Calculations on C8H10N4NiO6S2 (No. 2) with r²SCAN+rVV10 yield a volume magnetization μ_0M of 0.078 T.